When tetragonal AgIn4 (space group I4/mmm, no. 139) is calculated with hybrid DFT (HSE06) (remark: doubtful: it includes the strain energy of another functional's geometry), the formation enthalpy is -0.01 eV per atom.
When MnFe3PtNi3 (space group P4mm) is calculated with SevenNet-0 (machine-learned potential), the formation enthalpy is 0.00 eV per atom.
When rhombohedral AuBa2Si (space group R3m, no. 160) is calculated with DFT-PBEsol, the formation enthalpy is -0.54 eV per atom.
When MoIr2 (space group Pnma) is calculated with MACE-MPA-0 (machine-learned potential), the formation enthalpy is -0.28 eV per atom.
We ran vdW-DF-C09 on Ni6TiSiGe3 (space group P-6m2) (remark: doubtful: it includes the strain energy of another functional's geometry) and found that its formation enthalpy is -0.42 eV per atom.
We ran vdW-DF-cx on Ta2Nb2Pt5 (space group Immm) (remark: doubtful: it includes the strain energy of another functional's geometry) and found that its formation enthalpy is -0.51 eV per atom.
We ran optB86b-vdW on TiNb2Si6 (space group C222) (remark: doubtful: it includes the strain energy of another functional's geometry) and found that its formation enthalpy is -0.56 eV per atom.
We ran PET-OMat-S (machine-learned potential) on tetragonal Au4Sc5Zr (space group P4/mmm, no. 123) and found that its formation enthalpy is -0.66 eV per atom.
We ran DFT (r2SCAN) on tetragonal HfMgZn (space group P4/nmm, no. 129) and found that its formation enthalpy is -0.12 eV per atom.
When monoclinic Ca2CoMgRh (space group C2/c, no. 15) is calculated with DFT (r2SCAN) (remark: doubtful), the formation enthalpy is -0.13 eV per atom.
We ran PET-OMat-S+D3(BJ) (machine-learned potential) on monoclinic Al2Ba2CaP4 (space group C2/m, no. 12) and found that its formation enthalpy is -1.01 eV per atom.
We ran DFT-PBEsol on Sc5GeSe5 (space group C2/m) and found that its formation enthalpy is -1.61 eV per atom.